Computed values

We ran r2SCAN on Mn substituting for Si at the Σ11 (113)[1-10] symmetric tilt grain boundary in fluorite CoSi2 (one solute atom per 0.94 nm²) (remark: not checked against measurements) and found that its solute binding energy at the most stable site relative to a substitutional site in bulk CoSi2, negative if bound is -0.69 eV. When the reaction GaCl3 → GaCl2* + Cl* at a full inhibitor layer of aniline (bound by aniline → C6H6N* + ½ H2; 2.6 per nm²), less one molecule per cell, on bare Mo(110) (1.54 nm² cell) is calculated with optB88-vdW//r2SCAN+rVV10 (remark: not checked against measurements; the top may be a constrained point on the way into the layer), the E_TS − E(separated reactants) is -0.25 eV. We ran ωB97M-V//ωB97X-D3(BJ) on the gas-phase dissociation InMe2(OH2)⁻ (in loosely held pieces) → InMe(OH2)⁻ (as loosely held pieces) + CH3 (remark: not checked against measurements) and found that its reaction energy for dissociation at 0 K is 2.33 eV. We ran PBEsol ΔSCF on r2SCAN+rVV10 geometries on a C atom (in C5HF6O2; bonded to 3 F and C; C-F 1.33 to 1.35 Å, C-C 1.55 Å) of reacted hexafluoroacetylacetone (enol) (split into C5HF6O2 (on Si) and H (on O)) on dried a-SiO2 slab with a free OH coverage of 1.4 nm⁻² and strained Si exposed at the surface (coverage = 0.69/nm2) (remark: its lab check passed, but had no case like this; one small patch, and a learned potential made the glass; the surface is metastable, as it has a lower form; other products may be lower) and found that its BE(C 1s) relative to E_vac of the surface prior to adsorption (single-line experimental calibration) is 297.76 eV. When the SbFBr + Br⁻ channel of DEA to gaseous SbFBr2 is calculated with ωB97M-V//ωB97X-D3(BJ) (remark: not checked against measurements), the reaction threshold energy from thermochemistry at 0 K is -0.45 eV. We ran LAK on r2SCAN geometries on an O atom (bonded to 4 In at 2.10 to 2.41 Å) in In-Ga-Zn oxide (amorphous, 10:1:1 metal atomic ratio) (pristine, quenched model 1) (remark: such values missed their lab check; a learned potential made the glass) and found that its oxygen-17 quadrupolar coupling C_Q is 2.28 MHz. When L10 PtZn (space group P4/mmm) is calculated with r2SCAN (remark: not checked against measurements), the (ħω_p,a)² is 47.0 eV² and the squared Drude plasma frequency (ħω_p)² along c is 80.3 eV². We ran r2SCAN on interstitial O in amorphous In-Ga-Zn oxide (In:Ga:Zn = 5:1:6) (at a site where it rests at charge 0 as a peroxide ion, with O bonded to Zn at 1.97 Å, Zn at 1.99 Å, and O bonded to In at 2.15 Å, In at 2.24 Å) (remark: a learned potential made the glass; not checked against measurements, and a related check on crystals missed; the RPA puts such levels lower in energy; one site in one model) and found that its transition level (0/2-) below E_c is 0.29 eV.